Calculated properties

## AlHfN₂Y (C2/m)
rVV10 results
remark: doubtful: two programs disagree under rVV10
mixing energy relative to Al₂HfN₂ and Y₂HfN₂ in the R-3m structure: -43.07 meV per atom